Simulation summary

Calculations on N on Si's site with added H near the interface of nitrided SiO2 on 4H-SiC(11-20) (2.3 Å on the 4H-SiC side of interface 1) with TASK (remark: one site in one model; one charge is only metastable; the passivant doesn't stay bonded at the defect; includes a wider rearrangement of the stack; the same calculation in HSE06 missed its lab check) yield a thermodynamic charge-state transition energy (0/-1) measured from the valence band top of 4H-SiC of 5.43 eV and a thermodynamic charge-state transition energy (0/-2) measured from the valence band top of 4H-SiC of 3.99 eV.